With r2SCAN+U, we obtain for Ca1 Mn1 O8 P2 Sr1 in P-1, no. 2 a hole mass (at 8° from b) of 33 m_e. Calculations on B2 Gd1 Li3 O6 in P2_1/c, no. 14 with DFT-r2SCAN yield a hole mass (at 16° from a) of 3.1 m_e, a hole mass (along b) of 7.0 m_e and a hole mass (at 16° from the normal to the ab plane) of 14 m_e. Calculations on H1 La2 N3 Ti1 in Immm, no. 71 with DFT-r2SCAN yield a hole mass (along c) of 0.49 m_e, a hole mass (along b) of 0.53 m_e and a hole mass (along a) of 1.4 m_e. With DFT-r2SCAN, we obtain for K3PtIn3O8 in R-3m a hole mass (in the ab plane) of 1.9 m_e and a hole mass (along c) of 9.1 m_e. Calculations on BaSeF6 in R-3m with DFT-r2SCAN yield a hole mass (in the ab plane) of 3.6 m_e and a hole mass (along c) of 1.3 m_e. With DFT-r2SCAN, we obtain for Ac1 Cd2 F8 K1 in I-4m2, no. 119 a hole mass (in the ab plane) of 4.9 m_e and a hole mass (along c) of 5.5 m_e. Calculations on Mg1 Na2 Se4 Si1 in I-4, no. 82 with r2SCAN+rVV10 yield a hole mass (in the ab plane) of 3.0 m_e and a hole mass (along c) of 1.2 m_e. With DFT-r2SCAN, we obtain for La2 O8 Rh1 Ru1 in P-1, no. 2 a hole mass (at 12° from the normal to the ac plane) of 2.9 m_e, a hole mass (at 10° from a) of 8.7 m_e and a hole mass (at 6° from the normal to the ab plane) of 22 m_e. Calculations on Cu3VSeS3 in R3m with DFT-r2SCAN yield a hole mass (in the ab plane) of 0.87 m_e and a hole mass (along c) of 0.89 m_e. Calculations on Hf1 S8 V4 in P6_3/mmc, no. 194 with DFT-r2SCAN yield a hole mass (in the ab plane) of 1.9 m_e and a hole mass (along c) of 4.3 m_e. Calculations on Mn1 O3 Zn1 in C2/m, no. 12 with r2SCAN+U yield a hole mass (at 12° from [10−1]) of 1.2 m_e, a hole mass (at 11° from [101]) of 3.2 m_e and a hole mass (along b) of 4.6 m_e. Calculations on Cl2 Cs2 I4 U1 in C2/m, no. 12 with r2SCAN+U yield a hole mass (along b) of 1.3 m_e, a hole mass (at 3° from [101]) of 2.1 m_e and a hole mass (at 23° from c) of 3.9 m_e. Calculations on B1 Fe1 O4 Zn1 in Pmc2_1, no. 26 with r2SCAN+U yield a hole mass (along b) of 5.8 m_e, a hole mass (along a) of 9.5 m_e and a hole mass (along c) of 11 m_e. Calculations on C20H34N2NiO10 in P-1 with r2SCAN+rVV10 yield a hole mass (at 25° from [1−11]) of 30 m_e. Calculations on Ba2 Ca1 P2 in P2_1/c, no. 14 with r2SCAN+rVV10 yield a hole mass (at 2° from [101]) of 3.0 m_e, a hole mass (along b) of 3.5 m_e and a hole mass (at 9° from [10−1]) of 3.6 m_e. With DFT-r2SCAN, we obtain for Ag1 Lu1 Ra1 S3 in C2/m, no. 12 a hole mass (along b) of 0.38 m_e, a hole mass (along c) of 0.80 m_e and a hole mass (normal to the bc plane) of 14 m_e. With DFT-r2SCAN, we obtain for H6 Ir1 Pb1 Tl1 in P3m1, no. 156 a hole mass (in the ab plane) of 2.0 m_e and a hole mass (along c) of 2.8 m_e. Calculations on Bi1 Na1 O6 Sr3 in R-3c, no. 167 with DFT-r2SCAN yield a hole mass (in the ab plane) of 3.6 m_e and a hole mass (along c) of 2.9 m_e. Calculations on Cr1 F6 Ra1 in C2/m, no. 12 with r2SCAN+U yield a hole mass (along b) of 5.7 m_e, a hole mass (at 12° from a) of 7.8 m_e and a hole mass (at 12° from the normal to the ab plane) of 13 m_e. Calculations on Al1 Ga1 S3 in Pnma, no. 62 with DFT-r2SCAN yield a hole mass (along a) of 1.6 m_e, a hole mass (along c) of 1.8 m_e and a hole mass (along b) of 3.6 m_e. Calculations on Cr1 H1 O8 Se3 in P2_1/c, no. 14 with r2SCAN+U yield a hole mass (normal to the bc plane) of 5.2 m_e. With DFT-r2SCAN, we obtain for I1 O6 Sr1 Tm1 in P-31c, no. 163 a hole mass (in the ab plane) of 4.5 m_e and a hole mass (along c) of 9.1 m_e. With r2SCAN+U+rVV10, we obtain for Cl6 Pu1 Rb1 Ti1 in C2/c, no. 15 a hole mass (along b) of 18 m_e and a hole mass (along a) of 28 m_e. With r2SCAN+rVV10, we obtain for Dy2 Pr1 Te6 Tl3 in C2/m, no. 12 a hole mass (normal to the ab plane) of 0.17 m_e, a hole mass (along b) of 0.26 m_e and a hole mass (along a) of 0.26 m_e.